Computed values

With ωB97M-V//PBE0-D3(BJ), we obtain for the gas-phase reaction Hf(CH2tBu)Cl3 → HfCl3 + CH2tBu (remark: not checked against measurements) a bond-breaking enthalpy at 298 K of 312.5 kJ mol⁻¹, a ΔG$_{r}$ at 298 K and 1 bar of 257 kJ mol⁻¹, a ΔG$_{r}$ at 500 K and 1 bar of 217 kJ mol⁻¹ and a ΔG$_{r}$ at 700 K and 1 bar of 177 kJ mol⁻¹.
With DFT-PBEsol, we obtain for polar o-HfO$_{2}$ with 12.5% of the cations replaced by La and 3.12% of the O sites left vacant as compensation (single-domain (001) epitaxial film at -2% in-plane biaxial strain, single Hf$_{28}$La$_{4}$O$_{62}$ SQS, 1 ∥ long axis, 3 ∥ polarization defined relative to the fluorite phase) (remark: not checked against measurements; the polar phase is strongly distorted) an elastic stiffness C$_{44}$ of 68 GPa, an elastic stiffness C$_{55}$ of 64 GPa and an elastic stiffness C$_{66}$ of 92 GPa.